Calculated properties

formula	space group	functional	energy of formation [eV/atom]	experimental value
F1 Na1	Cmmm	DFT-r2SCAN	-2.89	F1 Na1 (rocksalt, Fm-3m): formation enthalpy -576.5 kJ/mol (298 K)
SrLaFeTiO6	F-43m	r²SCAN+U	-3.11	-